With r2SCAN meta-GGA, we obtain for monoclinic Mg4In2Ga5 (P2/m, No. 10) a reflectivity at 450 nm of 81 %, a reflectivity at 550 nm of 87 %, a reflectivity at 633 nm of 88 % and a reflectivity at 650 nm of 88 %.

With r2SCAN meta-GGA, we obtain for YAu8Zn2 (C2/m) a reflectivity at 450 nm of 63 %, a reflectivity at 550 nm of 71 %, a reflectivity at 633 nm of 72 % and a reflectivity at 650 nm of 72 %.